formula	case	method	remark	initial-state Ga 2p BE shift vs. the perfect crystal (avg. of 2 atoms, 2.5 Å from defect center) [eV]	initial-state Ga 2p core-level binding energy shift relative to the pristine crystal for an atom 2.8 Å from the defect center [eV]	initial-state Ga 2p core-level binding energy shift relative to the pristine crystal for an atom 4.3 Å from the defect center [eV]	initial-state Ga 2p core-level binding energy shift relative to the pristine crystal for an atom 4.5 Å from the defect center [eV]	initial-state Ga 2p BE shift vs. the perfect crystal (avg. of 2 atoms, 4.7 Å from defect center) [eV]
ZB GaAs	pair made of an O-on-As substitution and a Mg-on-Ga substitution, charge state -2	r2SCAN meta-GGA	such values missed their lab check, which had only other elements; one k-point can split like atoms by about 0.3 eV	-0.27	-1.20	-0.52	-0.39	-0.62